{"formula": "HCOO on Rh(111) with 1.9 preadsorbed MeCp ligands per nm²", "case": "1.57 nm² cell", "xc": "RPBE//rev-vdW-DF2", "remark": "the same calculation in rev-vdW-DF2 missed its lab check on clean surfaces; the clean surface's cell may differ in width", "ΔΔE_ads vs. clean surface (positive = weaker binding) [eV]": 0.04}